Rb2CaCl2I2 (space group I4/mmm), (100) surface, 13.3 Å film / optB88-vdW / CBM depth below vacuum 1.6 eV